First-principles data

compound; symmetry; system; functional; remark; log10 of the vacancy concentration per host atom required to trap 50% of the Cl at 100 °C; log10 of the vacancy concentration per host atom required to trap 50% of the Cl at 400 °C; log10 of the vacancy concentration per host atom required to trap 50% of the Cl at 800 °C
MoP; P-6m2; Cl trapped at a vacancy of P; DFT-r2SCAN; not checked against measurements; -89.5; -49.9; -31.6